DFT results

| crystal | symmetry | system | method | remark | result |
|---|---|---|---|---|---|
| Al1 Co2 Ti1 | P4/mmm | - | DFT (PBEsol) | doubtful | energy of mixing from TiCo and AlCo in the Pm-3m structure -51.27 meV/atom |
| C1 Si1 Ti2 | P63/mmc | +1.5% (0001) biaxial strain | HSE06 hybrid DFT | - | lowest optical phonon at the zone centre (negative if imaginary) 121.1 cm⁻¹ |
| Au1 Mg1 Y2 | P4/mmm | - | optB88-vdW | - | volume 24.6 Å³ per atom |
| Si1 Sr1 Zn1 | P63/mmc | lattice parameters set to BaZnSi values | r2SCAN meta-GGA | - | resistivity at 300 K 97.1 μΩ cm |
| Ba1 Cu2 Mg1 | R-3m | lattice parameters set to BaMgAu2 values | DFT (PBEsol) | - | lowest optical phonon at the zone centre (negative if imaginary) 58.45 cm⁻¹ |
| 2H-ScCuO2 | P63/mmc | - | PBEsol+U | - | lowest optical phonon at the zone centre (negative if imaginary) 45.75 cm⁻¹; mean electronic relative permittivity 5.261; long-wavelength refractive index (mean over directions) 2.294; birefringence (extraordinary less ordinary index) -0.103 |
| Ni4N | Pm-3m | -2.4% biaxial strain in the (001) plane, other dimensions held | DFT (PBEsol) | - | lowest optical phonon at the zone centre (negative if imaginary) -41.37 cm⁻¹ |
| Cd2 Ni3 Si1 | R-3m | - | DFT (PBEsol) | - | density of states within about 0.2 eV of the Fermi level 0.403 states/eV per atom; shear modulus (Hill average) 70.27 GPa; Young's modulus (Hill average) 183.5 GPa; elastic constant C11 237.4 GPa; elastic constant C12 103.9 GPa; elastic constant C13 109.0 GPa |
| Al3 As5 In3 P1 | P3m1 | - | DFT (PBEsol) | - | mean electron mass 0.06 electron masses |
| Cs1 K1 O2 Pd1 | C2/m | lattice parameters set to KRbPdO2 values | DFT (PBEsol) | without LO-TO splitting | top optical phonon 534 cm⁻¹ |
| Mg2C | Fm-3m | +3% biaxial strain in the (001) plane | r2SCAN+D4 | - | energy relative to the unstrained cell 20.86 meV/atom; mean in-plane stress, positive in tension 7.916 GPa |
| Hg1 S1 Te4 Zn4 | R3m | -0.5% strain applied along the [1-100] axis | DFT (PBEsol) | - | calculated band gap 0.00 eV |